{"formula": "MgCoSi", "sg": "Pnma", "xc": "r²SCAN", "permittivity at 633 nm (ε1)": 0.95, "permittivity at 633 nm (ε2)": 16}
{"formula": "Mg2MnNi3", "sg": "P63/mmc", "xc": "r²SCAN", "quadrupole coupling size (Mn) [MHz]": 44.9, "highest NQR line (Mn) [MHz]": 13.5, "field gradient Vzz (Ni) [×10²¹ V/m²]": -2.88, "field gradient's asymmetry (Ni)": 0.20, "quadrupole coupling size (Ni) [MHz]": 11.3, "highest NQR line (Ni) [MHz]": 5.67}
{"formula": "HfFeRhGa", "sg": "F-43m", "xc": "r²SCAN", "net moment [μB per atom]": 0.00}
{"formula": "Hf3CBi", "sg": "Cmcm", "xc": "r²SCAN", "mean interband ε2 from 800 to 2500 nm": 34}
{"formula": "Ca2Rh5Ga2Sb", "sg": "P4/mbm", "xc": "r²SCAN", "permittivity at 633 nm (ε1)": -4.6, "permittivity at 633 nm (ε2)": 18}
{"formula": "ZnVO3", "sg": "P-1", "xc": "r2SCAN+U", "field gradient Vzz (Zn) [×10²¹ V/m²]": 5.37, "field gradient's asymmetry (Zn)": 0.48, "quadrupole coupling size (Zn) [MHz]": 15.8, "highest NQR line (Zn) [MHz]": 4.56, "field gradient Vzz (V) [×10²¹ V/m²]": 7.42, "field gradient's asymmetry (V)": 0.29}
{"formula": "LaHfPd4Al2", "sg": "P-6m2", "xc": "r²SCAN", "plasma frequency [eV]": 4.17, "rms Fermi velocity [×10⁵ m/s]": 4.24, "resistivity times mean free path [×10⁻¹⁶ Ω m²]": 13.6, "lowest plasma frequency [eV]": 2.49, "highest plasma frequency [eV]": 4.79, "resistivity times mean free path along best axis [×10⁻¹⁶ Ω m²]": 10.6}
{"formula": "Sr3CaMn2O5S2", "sg": "I-4m2", "xc": "r2SCAN shifted to the HSE06 gap", "refractive index at long wavelengths": 2.07, "electronic permittivity": 4.30, "refractive index at 589 nm": 2.14, "birefringence at long wavelengths": 0.004, "birefringence at 589 nm": 0.008, "Abbe number": 21}